PBEsol ΔSCF on r²SCAN+rVV10 geometries run on bare GaN (10-10) substrate, surface Ga atom (bonded to 3 N, and to O of the adsorbate; level with the adsorbate-free surface's top heavy atom; Ga-N 1.91 to 1.94 Å, Ga-adsorbate O 2.08 Å) beside intact adsorbed CO2, adsorbate coverage of 1.01 per nm² (remark: its lab check passed, but had no case like this) finished: binding energy offset of the gallium 2p3/2 photoemission peak from the substrate's own peak = 1.00 eV
HSE06 ΔSCF on r²SCAN+rVV10 geometries run on clean (010) surface of β-Ga2O3, surface Ga atom (bonded to 3 O, and to C of the adsorbate; 0.3 Å above the adsorbate-free surface's top heavy atom) beside reacted AlMe2(OiPr) (split into C4H10AlO (on Ga and O) and CH3 (on Ga)), adsorbate coverage of 0.73 per nm² (remark: its lab check passed, but had no case like this; the surface is metastable, as it has a lower form; other products may be lower) finished: binding energy offset of the gallium 2p3/2 photoemission peak from the substrate's own peak = -0.07 eV